Calculated properties

Calculations on Zr3Ga3Al2 in Pmmm (+1.5% biaxial strain in the (100) plane) with r²SCAN yield a longest distance from Ga to its first shell of neighbours of 3.222 Å and a strain normal to the (100) plane of -1.213 %.